Calculated properties

DFT (PBEsol) run on CuPt-ordered InGaP2, (10-10)-plane biaxial strain: +1% finished: atomic volume = 23.0 Å3/atom
PET-OMAD-S (machine-learned potential) run on Mg2HgGe in Fm-3m finished: incompressibility = 52 GPa
rev-vdW-DF2 run on tetragonal beryllium acetylide in P42/mnm finished: enthalpy of formation = 0.72 eV atom⁻¹
hybrid DFT (HSE06) run on orthorhombic CaAl2Se4 in Cccm (remark: without LO-TO splitting) finished: highest-frequency Γ mode without LO–TO splitting = 439 cm⁻¹
DFT (r2SCAN) run on tetragonal CsRb3Te2 in P-4m2 finished: wavenumber of the lowest-lying optical phonon at the Brillouin zone centre (negative if imaginary) = 42.26 cm⁻¹
PET-MAD-S 1.6 (machine-learned potential) run on A15 V3Sn in Pm-3n, -0.5% uniaxial strain along [110] finished: wavenumber of the lowest-lying optical phonon at the Brillouin zone centre (negative if imaginary) = 78.10 cm⁻¹
PBEsol+D3(BJ) run on Si5C3 in Amm2, at 16 GPa finished: near-Fermi-level density of states (DOS, window half-width ≈ 0.2 eV) = 0.266 states/eV per atom
CAM-B3LYP+SOC run on tetragonal AgCuCdSiTe4 in I-4, (110)-plane biaxial strain: +2% finished: calculated direct gap Eg,dir = 3.131 eV, total energy per atom referenced to zero strain = 6.379 meV per atom, ⟨σ∥⟩ (tension positive) = 1.646 GPa
DFT (r2SCAN) run on triclinic Al3GaS2Te4 in P1 finished: atomic volume = 29.6 Å3/atom
WC run on monoclinic Al3GaS4Te2 in Cm finished: atomic volume = 25.0 Å3/atom
B3PW91 run on orthorhombic calcium disulfide in Immm, at the lattice parameters of BaS2 finished: calculated VBM–CBM gap = 2.19 eV
PET-OMat-S (machine-learned potential) run on tetragonal Na2LiGaI4 in I4/mmm finished: enthalpy of formation = -1.12 eV atom⁻¹